Simulation summary

[optB88-vdW//rev-vdW-DF2] COOH(ads) → CO2(ads) + H(ads) on Ru(0001) at an O precoverage of 11.8 nm⁻², 1.02 nm² cell (remark: the same calculation in rev-vdW-DF2 missed its lab check on clean surfaces' barriers; it binds differently on the clean surface): E_TS(covered) − E_TS(clean), both relative to the gas phase = 1.24 eV
[r2SCAN+rVV10//rev-vdW-DF2] reaction MoO2(acac)2* → MoO2(CH3C(O)CC(CH3)O)(acac)* + H* on Mo(110) precovered with 11.4 Si per nm², 1.75 nm² cell, acac: acetylacetonate (remark: the same calculation in rev-vdW-DF2 missed its lab check on clean surfaces' barriers; the barrier may be too high, as the path starts above the reactants' lowest state; it binds differently on the clean surface): E_TS(covered) − E_TS(clean), both relative to the gas phase = 3.92 eV